{"compound": "(010) In2GaP2As surface", "space_group": "Imm2", "system": "8.3 Å thick film", "method": "PBE+D3(BJ)", "calculated direct gap E_g,dir [eV]": 0.944}